Simulation summary

crystal  case  method  remark  minimum energy thermochemically required for the reaction at 0 K [eV]
gas-phase dissociative electron attachment e⁻ + GaMe2(SMe) → GaMe(SMe) + CH3⁻  -  r2SCAN-D4//ωB97X-D3(BJ)  not checked against measurements  3.05
ion-pair production in the gas phase (e + VCl<sub>3</sub>I → VCl<sub>2</sub>I⁺ + Cl⁻ + e)  -  CCSD(T)//ωB97X-D3(BJ)  not checked against measurements; some of this molecule's thresholds have a large triples correction  8.44
dissociative attachment process e + YF<sub>3</sub> → F⁻ + YF<sub>2</sub> in the gas phase  -  B2GP-PLYP-D3(BJ)//ωB97X-D3(BJ)  not checked against measurements  3.28
gas-phase dissociative ionization e⁻ + Ru(dmbd)(CO) → Ru(dmbd)⁺ + CO + 2 e⁻  dmbd: 2,3-dimethylbutadiene  ωB97M-V//ωB97X-D3(BJ)  not checked against measurements; far from the other functionals  8.09
gas-phase dissociative electron attachment e⁻ + ZnCl(hmds) → ZnCl⁻ + hmds  hmds: bis(trimethylsilyl)amido  ωB97M-V//ωB97X-D3(BJ)  not checked against measurements  1.78
reaction Rh(CO)<sub>3</sub>(NO)(g) + e⁻ → Rh(CO)<sub>3</sub>⁺(g) + NO⁻(g) + e⁻  -  r2SCAN-D4//ωB97X-D3(BJ)  not checked against measurements  9.36
gas-phase dissociative ionization e⁻ + WF5(OiPr) → WF5⁺ + OiPr + 2 e⁻  -  ωB97M-V//ωB97X-D3(BJ)  not checked against measurements  13.05
gas-phase dissociative electron attachment e⁻ + Ge(allyl)Cl3 → Ge(allyl)Cl2⁻ + Cl  -  PBE0-D3(BJ)//ωB97X-D3(BJ)  not checked against measurements  0.95
dissociative electron capture by CH<sub>2</sub>(SiCl<sub>3</sub>)<sub>2</sub> in the gas phase giving SiCl<sub>3</sub>CH<sub>2</sub> + SiCl<sub>3</sub>⁻  parent molecule: bis(trichlorosilyl)methane  ωB97M-V//ωB97X-D3(BJ)  not checked against measurements  1.00
the gas-phase dissociative ionization e⁻ + Ni(O)H → NiO + H⁺ + 2 e⁻  -  PBE0-D3(BJ)//ωB97X-D3(BJ)  not checked against measurements; a ground state's spin is unsure  15.73
gas-phase electron-impact dissociative ionization Ga(SH)<sub>3</sub> + e⁻ → SH⁺ + Ga(SH)<sub>2</sub> + 2e⁻  -  B2GP-PLYP-D3(BJ)//ωB97X-D3(BJ)  not checked against measurements  13.73
fragmentation of an isolated ZnH(NiPr<sub>2</sub>) molecule into ZnH⁻ and NiPr<sub>2</sub> upon electron attachment  -  B2GP-PLYP-D3(BJ)//ωB97X-D3(BJ)  not checked against measurements  2.44
neutral loss of NH<sub>2</sub> on electron ionization of gaseous La(NH<sub>2</sub>)<sub>2</sub> (products: La(NH<sub>2</sub>)⁺ + NH<sub>2</sub> + 2 e⁻)  -  PBE0-D3(BJ)//ωB97X-D3(BJ)  not checked against measurements  9.04
the gas-phase dissociative electron attachment e⁻ + HNSi → SiN + H⁻  parent molecule: iminosilylene  r2SCAN-D4//ωB97X-D3(BJ)  not checked against measurements  4.53
gas-phase dissociative ionization e⁻ + TaMeCl → TaMe + Cl⁺ + 2 e⁻  -  ωB97M-V//ωB97X-D3(BJ)  not checked against measurements; a ground state's spin is unsure  17.67
gas-phase dissociative electron attachment e⁻ + TiCp → Ti + Cp⁻  -  CCSD(T)//ωB97X-D3(BJ)  not checked against measurements; a ground state's spin is unsure  1.79